Computed values

Mn2CrGeN (I4/mcm), (100) surface, 10.3 Å film by DFT (PBEsol) (remark: doubtful) → work function 3.81 eV
Ru<sub>6</sub>TaHf<sub>5</sub> (Immm, orthorhombic), Ru<sub>Hf</sub><sup>0</sup> center (site 2 of 3), 24-atom simulation cell, with respect to the elemental phases by r²SCAN+rVV10 (remark: doubtful: it includes the strain energy of another functional's geometry) → formation enthalpy 2.86 eV
monteponite (cadmium oxide), Cu<sub>Cd</sub> center, site fraction 1/16 by optB86b-vdW → density of states within about 0.4 eV of the Fermi energy 0.124 states/eV per atom, total magnetic moment per cell 0.000 μ_B, maximum site-projected spin moment 0.000 μ_B
CaMnCl4 (calcium manganese chloride) (P2/m), sheet, 2 layers by r²SCAN+rVV10 → maximum site-projected spin moment 4.579 μ_B
PtSeTe (P2<sub>1</sub>/m, monoclinic), (010)-oriented surface, 7.8 Å thick film by PET-OMAD-S (machine-learned potential) → γ<sub>surf</sub> 0.98 J/m^2
Al<sub>2</sub>Ni<sub>2</sub>TaTiSi<sub>2</sub> (Pmm2, orthorhombic) by MACE-MPA-0 (machine-learned potential) → bulk modulus B<sub>0</sub> 151 GPa
Au4ZnGe (Fddd), (010) surface, 11.3 Å film by r2SCAN meta-GGA → work function 4.95 eV
Pb<sub>4</sub>RbCs<sub>3</sub>Br<sub>12</sub> (Im-3m, cubic) by PET-OMAD-S (machine-learned potential) → E<sub>f</sub> -1.37 eV/atom
AlCu<sub>4</sub>Sc (F-43m, cubic), Sn<sub>Al</sub> center, site fraction 1/4 by r2SCAN meta-GGA → density of states within about 0.4 eV of the Fermi energy 0.259 states/eV per atom
In<sub>2</sub>Sr<sub>6</sub>NF (Fm-3m, cubic), Ga<sub>In</sub> center, site fraction 1/8 by r2SCAN meta-GGA → a-axis length 10.56 Å, mean dopant–neighbour distance over the 12 closest atoms 3.711 Å, relative variation of the volume per atom -0.520 %
In<sub>3</sub>S<sub>4</sub> (Cmmm, orthorhombic) by DFT (PBEsol) → E<sub>f</sub> -0.58 eV/atom
intermetallic Nb3Mo3AgAl (R3), neutral niobium-on-molybdenum antisite defect, 32-atom cell, from the pure elements by vdW-DF2 (remark: doubtful: it includes the strain energy of another functional's geometry) → formation enthalpy 0.22 eV